* H-saturated Si(100)-(2×1) dimer surface, one H per dimer atom, reaction Si-H* + Hf(NEt2)4 → Si-Hf(NEt2)3* + HNEt2 (ligand exchange on a hydrogen-ended surface), 1.18 nm² supercell: ωB97M-V//r2SCAN+rVV10 (remark: not checked against measurements; a lower path may exist; crowded by its periodic images) energy barrier measured from the adsorbed state 0.93 eV, ETS − E(separated reactants) -0.17 eV, reverse barrier height with respect to the products in their adsorbed state 0.52 eV
* monoclinic hafnium oxide (P2₁/c), Liᵢ, total magnetization (μB): 1 for q = 0, 0 for q = -1: r²SCAN (remark: one charge is never the lowest (negative U); one charge would lose its carrier to a band; this method missed its lab check) ε(1−/0) − Ev 4.59 eV, Ec − ε(1−/0) -0.01 eV
* dehydrated amorphous SiO₂ surface exposing strained silicon atoms and bearing 1.4 free OH groups per square nanometer, C atom (bonded to 3 H and C) of intact adsorbed SiMe3(OEt), θ = 0.69 nm⁻²: r2SCAN ΔSCF on r2SCAN+rVV10 geometries (remark: its lab check passed, but had no case like this; one small patch, and a learned potential made the glass; the surface is metastable, as it has a lower form) BE(C 1s) relative to E_vac of the surface prior to adsorption (single-line experimental calibration) 291.05 eV
* the reaction MoCp2Cl2* + SiH3* → MoCp2Cl* + SiH3Cl* on Mo(110): optB88-vdW//rev-vdW-DF2 (remark: this method puts whole depositions too far uphill) reaction energy E_rxn, non-interacting separate adsorbates -2.10 eV
* a-Al₂O₃ (7.2 OH/nm²), surface Al atom (bonded to 5 O, and to F of the adsorbate; 3.3 Å below the adsorbate-free surface's top heavy atom) beside reacted ClF3 (split into ClFO (with O from the slab, with no bond to the surface) and 2 × F (on Al)), θ = 0.90 nm⁻²: PBEsol ΔSCF on r2SCAN+rVV10 geometries (remark: its lab check passed, but had no case like this; one small patch, and a learned potential made the glass; the surface is metastable, as it has a lower form; other products may be lower) binding energy offset of the aluminum 2p3/2 photoemission peak from the substrate's own peak -0.04 eV
* theta-phase CuAl₂, (112)[11̄0] symmetric tilt GB, Si on Cu site, solute coverage of one atom per 0.83 nm²: r²SCAN (remark: not checked against measurements; the fracture surfaces are metastable) free-surface minus interface segregation energy per solute atom (Rice-Wang, negative = embrittling), with the most stable site on either fracture surface -0.80 eV, W_sep(segregated) − W_sep(clean), solute at the lowest-energy site on either fracture surface -0.15 J/m2, E_seg^FS (substitutional in bulk CuAl₂ → lowest-energy site on either fracture surface, negative = bound) -0.60 eV
* the reactant complex of the gas-phase oxidative addition Co(CO)2(NO) + Si2H6 → Co(SiH3)2(CO)2(NO), singlet: ωB97X-D3(BJ) (remark: spin-contaminated) distance between the two Si atoms of the breaking bond 2.32 Å, Mayer index for the Si–Si bond that undergoes scission 0.93, cobalt–silicon distance of the shorter bond formed during the reaction 2.53 Å, Mayer bond order (MBO) of the shorter Co–Si bond made in the reaction 0.39, r(Co–Si) for the longer of the bonds formed in the reaction 3.42 Å, Mayer bond order (MBO) of the longer Co–Si bond made in the reaction 0.05
* Ta/Rh(111) (fcc) with one Ta adatom per cell, surface area per cell: 100 Å²: PBEsol + Boltzmann transport (remark: the same calculation in r2SCAN missed its lab check) 1 - p (0 for a specular surface) 0.790, (ρ_film − ρ0)·t/2 for a thick film with two identical surfaces 4.13 μΩ cm nm, cross section for diffuse scattering per defect 16.8 Å², added resistivity × thickness versus the clean surface, scaled to one defect per nm² 0.88 μΩ cm nm
* a-InGaZnO₄ (6.9 OH/nm²), O atom (in H3OSi; bonded to H and Si; accepting an H bond from O, donating an H bond to O) of the adsorbed product of the step O-SiH3* + H2O → O-SiH2(OH)* + H2 (earlier: SiH3(NiPr2) binds at O-H and loses NiPr2 as HNiPr2), θ = 0.86 nm⁻²: r2SCAN ΔSCF on r2SCAN+rVV10 geometries (remark: not checked against measurements; one small patch, and a learned potential made the glass; the surface is metastable, as it has a lower form; the product may have lower forms) O 1s binding energy shift relative to O bonded to 2 H in gas-phase H₂O -3.36 eV, initial-state O 1s chemical shift referenced to O bonded to 2 H atoms in the free H₂O molecule -0.67 eV, electronic relaxation part of the oxygen 1s XPS shift, referenced to O attached to 2 H in H₂O vapour -2.69 eV
* regular Hf-O bond near the interface of monoclinic HfO2(001) on amorphous SiO2, 0.3 Å into the monoclinic HfO2 from interface 1, total charge 0, reaction: Hf-O + HF → Hf-F + H-O: HSE06 + transition-state theory with a kT/h prefactor (remark: one path at one site in one model; the bonds that change differ from those named; not checked against measurements) log10 of the ZPE-corrected forward rate constant in s⁻¹ at 125 °C 10.3, log10 of the ZPE-corrected forward rate constant in s⁻¹ at 400 °C 11.6, log10(k_reverse [s⁻¹]) at 125 °C, incl. ZPE 9.6, log10(k_reverse [s⁻¹]) at 400 °C, incl. ZPE 11.2
* NH₂/NH-terminated amorphous Si₃N₄ (4.3 NH₂/nm², 4.3 NH/nm²), reaction N-H* + HfCp(NMe2)3 → N-Hf(C5H5)(NMe2)2* + HNMe2 (HfCp(NMe2)3 = (cyclopentadienyl)tris(dimethylamido)hafnium) at a full inhibitor layer of butyltrihydroxysilane (bound by Si(nBu)(OH)3 + NH2* → SiC4H11O3* + NH3; 3.4 per nm²), less one molecule per cell,, cell footprint 1.16 nm², gas pressure set to 10 Pa: transition-state theory on optB88-vdW//r2SCAN+rVV10 (remark: not checked against measurements; an unconfirmed saddle; its edge-sharing tetrahedra may be unusually reactive; one patch of a glass that a learned potential made; the reference layer relaxed to a lower form; the slab has a lower form; with estimated vibrations) base-10 logarithm of the unimolecular rate constant from the adsorbed state in s⁻¹ at 250 °C -12.0
* gaseous TaHCl3, name: trichlorohydridotantalum: ωB97M-V//ωB97X-D3(BJ) Ta 5d character of the orbital vacated on vertical ionization 75 %, Cl 3p character of the orbital vacated on vertical ionization 18 %, ionized-orbital character not attributable to occupied free-atom shells (vertical ionization) 5 %, root-mean-square (RMS) radius of the orbital from which the electron is removed in vertical ionization 1.6 Å
* reaction Ru(Me-amd)* + H* → Ru* + HMe-amd* on Ru(0001), HMe-amd: N,N'-dimethylacetamidine, Me-amd: N,N'-dimethylacetamidinate: harmonic transition-state theory on optB88-vdW//rev-vdW-DF2 (remark: the same calculation in rev-vdW-DF2 missed its lab check on barriers; the saddle is only one stage's, and another may be higher; DFT didn't follow the whole path) common logarithm of the rate constant of the forward reaction in s⁻¹ per site, at 200 °C and unit coverages -1.0, common logarithm of the rate constant of the forward reaction in s⁻¹ per site, at 300 °C and unit coverages 1.5, common logarithm of the rate constant of the forward reaction in s⁻¹ per site, at 400 °C and unit coverages 3.2, log10(k_rev/s⁻¹) at 300 °C, per site at unit coverages 4.4
* h-boron nitride, Fᵢ: r2SCAN+rVV10 with HSE06 band edges + a polaron self-interaction correction (remark: a lower state may be missing) ZPL energy for electron capture by the 0 charge state 4.09 eV, lattice relaxation energy for electron capture by the 0 charge state 1.00 eV, average phonon energy for electron capture in charge state 0 102 meV, classical energy barrier to non-radiative electron capture by the defect in charge state 0 2.38 eV, emission FWHM at room temperature for electron capture in charge state 0 0.77 eV
* amorphous Ga-Zn oxide (Ga:Zn = 1:2), Zn atom (bonded to 4 O; 3.34 Å from the defect) at interstitial H (charge -1; as a hydroxyl; nearest metals Ga at 2.3 Å, Zn at 2.4 Å, Ga at 2.7 Å, Ga at 2.8 Å and Zn at 2.9 Å): HSE06 on r2SCAN geometries (remark: such values missed their lab check; a learned potential made the glass; metals trap two of the electrons, and in HSE06 such forms are almost never as stable as charge +1) ⁶⁷Zn quadrupolar coupling constant C_Q -36.5 MHz
* Σ = 59 (71̄3) symmetric tilt grain boundary about the [112̄] axis in fcc Cu: GGA-PBEsol (remark: not checked against measurements) work of separation (W_sep) 2.93 J/m2
* isolated potassium adatom on an unsupported 2H-MoTe₂ monolayer: r2SCAN+rVV10+SOC (remark: depends on the cell's size; a carrier spreads over the cell; such values missed their lab check) ε(0/1+) − Ev 0.76 eV, Ec − ε(0/1+) 0.28 eV, (+1/0) charge transition level relative to the vacuum level -4.19 eV
* single Ne atom on a freestanding h-BN monolayer with one N vacancy, the relaxed defect's two sides differ, and one is called the upper: rev-vdW-DF2 on r2SCAN+rVV10 geometries (remark: r2SCAN+rVV10 missed its lab check on the few such cases measured) adsorption energy (in its physisorption well on the upper side, negative if bound) -0.040 eV
* H/Si₀.₅Ge₀.₅(100)-(2×1) at a coverage of one H on each dimer atom, etch step (*Ge)2(*SiH)GeH + NF2(g) → (*Ge)2(*SiH)Ge• + NHF2(g) (NF2• taking H), cell area 1.22 nm²: rev-vdW-DF2//r2SCAN+rVV10 (remark: r2SCAN+rVV10 missed its lab check on barriers; one random arrangement of the alloy; semilocal DFT tends to lower or remove radicals' barriers) activation energy Ea with respect to the adsorbed reactant state 0.11 eV, energy of the transition state with respect to the infinitely separated reactants -0.01 eV, energy barrier for the back reaction from the adsorbed product complex 0.46 eV, overall Ea (max. rise from any state to a later one, incl. desorption) 0.25 eV
* adsorbed BH₂OC(CF₃)(CHC(CF₃)(O)) on Ir(111): rev-vdW-DF2 (remark: a bond is so stretched that an adsorbate may be little more than its pieces; some starts fell apart, so it may be short-lived) d_min(B–Ir), adsorbate B to surface Ir 2.14 Å, d_min(H–Ir), adsorbate H to surface Ir 1.66 Å, d_min(O–Ir), adsorbate O to surface Ir 2.03 Å, d_min(C–Ir), adsorbate C to surface Ir 2.09 Å, d_B–H of the adsorbed species 1.21 Å, d_B–O of the adsorbed species 1.49 Å
* disordered RuO2 layer on Ru(0001), with 3.8 OH per nm² (a model of ruthenium's native oxide), reaction O-H* + SiMe2(NMe2)2 → O-SiMe2(NMe2)* + HNMe2 (SiMe2(NMe2)2 = bis(dimethylamino)dimethylsilane), 1.57 nm² cell: r2SCAN+rVV10 (remark: not checked against measurements; its electronic state is in doubt; one patch of a glass that a learned potential made; the gaseous product is hardly bound there) reaction energy before product desorption, relative to the separated reactants -1.21 eV
* pristine m-WO₃(001), ordered monolayer of the sulfonic acid C10H5F17O3S (R-SO3H → RSO3* + H*, R = 1H,1H,2H,2H-perfluorodecyl, H* on a surface anion): rev-vdW-DF2 (remark: this kind of calculation missed its lab check; at one density or more, protons moved, so the layer isn't quite the equation's product) coverage Γ with the lowest energy per adsorbed molecule (1.84 or 3.69) 3.69 molecules/nm²
* β-silicon carbide, Sc_C: r²SCAN Sc–C nearest-neighbour bond length for charge +1 2.15 Å, off-center displacement of Sc (charge state +1) 1.33 Å
* overlayer of carbon adatoms on the ZrSi₂(021) slab terminated by Si (bulk axes c < a < b), supercell area of 0.92 nm²: r2SCAN+rVV10//rev-vdW-DF2 (remark: not checked against measurements) E_f per adsorbate at 1.1 nm⁻² (average, referenced to CH₄(g) and H₂(g)) 1.46 eV, E_f per adsorbate at 4.4 nm⁻² (average, referenced to CH₄(g) and H₂(g)) 1.85 eV